tetragonal LiPN₂ in I4̄2d, external pressure of 20 GPa
functional: PBEsol
relative volume variation: -10.79 %

hexagonal ReB₂, external pressure of 12 GPa
functional: PBEsol
relative volume variation: -3.162 %

rutile ZnF₂, external pressure of 16 GPa
functional: PBEsol
relative volume variation: -10.36 %

AuCu I, external pressure of 9 GPa
functional: PBEsol
relative volume variation: -4.536 %

w-BN, external pressure of 16 GPa
functional: PBEsol
relative volume variation: -3.783 %

LuAuGe in P63mc, at 12 GPa
functional: PBEsol
relative volume variation: -8.754 %

D022 NbAl3 in I4/mmm, at 5 GPa
functional: PBEsol
relative volume variation: -3.436 %

w-InN, external pressure of 15 GPa
functional: PBEsol
relative volume variation: -8.584 %

tetragonal AlBAs₂ in P4̄m2, external pressure of 2 GPa
functional: PBEsol
relative volume variation: -1.986 %

rhombohedral CdCN₂ in R3̄m, external pressure of 5 GPa
functional: PBEsol
relative volume variation: -4.834 %

rhombohedral CdCl₂ in R3̄m, external pressure of 1.5 GPa
functional: PBE+D3(BJ)
relative volume variation: -5.995 %

tetragonal Hf₂Ge in I4/mcm, external pressure of 6 GPa
functional: PBEsol
relative volume variation: -3.834 %

hexagonal La₂O₂S in P3̄m1, external pressure of 2 GPa
functional: PBEsol
relative volume variation: -1.770 %

beta-Sn in I4₁/amd, external pressure of 3 GPa
functional: PBEsol
relative volume variation: -4.655 %

cristobalite-type BPO₄, external pressure of 16 GPa
functional: PBEsol
relative volume variation: -18.87 %

rhombohedral BaTiO3 in R3m, at 2.5 GPa
functional: PBEsol
relative volume variation: -1.828 %

φ-AgIn₂ in I4/mcm, external pressure of 2 GPa
functional: PBEsol
relative volume variation: -2.745 %

α-B, external pressure of 7.5 GPa
functional: PBEsol
relative volume variation: -3.162 %